{"formula": "fluorinated α-Al2O3(1-102), with 8.2 terminal F and 8.2 bridging F per nm²", "case": "etch step *AlF3 + HF(g) → *AlF3-F + H (on 1 O) (HF splitting its H-F bond), cell area 1.22 nm²", "xc": "RPBE//r²SCAN+rVV10", "remark": "not checked against measurements; the surface is metastable, as it has a lower form", "adsorption energy before reaction (negative if bound) [eV]": -0.92}
{"formula": "Si dangling bond bonded to two C atoms and one N atom near the interface between nitrided SiO2 and 4H-SiC(11-20)", "case": "0.6 Å into the 4H-SiC from interface 2, total charge 0, reaction: Si• + H2O → Si-OH + H", "xc": "RPBE", "remark": "one path at one site in one model; the bonds that change differ from those named; an end point may not be fully relaxed; not checked against measurements", "reverse barrier [eV]": 0.48}
{"formula": "gas-phase reaction SiH3N(C(CH3)(NCH(CH3)2))(CH(CH3)2) → HiPr-amd + SiH2", "case": "HiPr-amd: N,N'-diisopropylacetamidine", "xc": "transition-state theory on ωB97M(2)//PBE0-D3(BJ) with Lindemann falloff", "remark": "the same calculation in ωB97M-V missed its lab check on main-group rates; the saddle lies below the separated products", "log10 of an upper bound on the rate constant in s⁻¹ (300 °C, in 100 Pa of N2)": -5.5}
{"formula": "zinc-blende indium phosphide", "case": "C replacing P (C_P)", "xc": "DD-RSH-CAM", "remark": "this method missed its lab check", "highest stable charge [e]": 0.00, "lowest stable charge [e]": -1}
{"formula": "wurtzite aluminum nitride", "sg": "P63mc", "case": "Au replacing Al (Au_Al), charge state +1, 3 unpaired electrons, free-carrier scattering neglected, defect concentration 1 × 10²⁰ cm⁻³", "xc": "r²SCAN + T-matrix and Boltzmann transport", "remark": "this method missed its lab check on dopants that give free carriers; the defect's scattering is probably a little low; leaves out scattering by the defect's spin or reorientation", "mean phonon-defect scattering rate (2 THz) [ns⁻¹]": 85, "mean phonon-defect scattering rate (3 THz) [ns⁻¹]": 110, "mean phonon-defect scattering rate (4 THz) [ns⁻¹]": 42, "mean phonon-defect scattering rate (6 THz) [ns⁻¹]": 48, "mean phonon-defect scattering rate (8 THz) [ns⁻¹]": 97, "mean phonon-defect scattering rate (12 THz) [ns⁻¹]": 140}
{"formula": "molybdenum", "sg": "Im-3m", "case": "under [221] uniaxial tensile stress", "xc": "RPBE", "true tensile stress (at 1% tensile strain) [GPa]": 2.55, "true tensile stress (at 2.5% tensile strain) [GPa]": 6.16, "true tensile stress (at 5% tensile strain) [GPa]": 11.5, "true tensile stress (at 7.5% tensile strain) [GPa]": 15.9, "true tensile stress (at 10% tensile strain) [GPa]": 19.5, "true tensile stress (at 12.5% tensile strain) [GPa]": 22.1}
{"formula": "amorphous Ga-Zn-O with Ga:Zn = 1:1", "case": "H atom (neighbours Zn at 1.65 Å (which has 3 O), Zn at 1.89 Å (4 O); nearest O at 2.54 and 2.69 Å) at interstitial H (charge -1; as H on metal; nearest metals Zn at 1.7 Å, Zn at 1.9 Å, Ga at 2.4 Å, Ga at 3.2 Å and Zn at 3.3 Å)", "xc": "r2SCAN meta-GGA", "remark": "such values missed their lab check, which had only other elements; a learned potential made the glass; usually not the lowest form at this charge", "quadrupole coupling C_Q of ²H [MHz]": 0.046, "field-gradient asymmetry η": 0.46}
{"formula": "gas-phase dissociative ionization e⁻ + GeH2MeCl → GeH2Cl⁺ + CH3 + 2 e⁻", "xc": "PBE0-D3(BJ)//ωB97X-D3(BJ)", "remark": "not checked against measurements", "thermochemical threshold energy at 0 K [eV]": 11.31}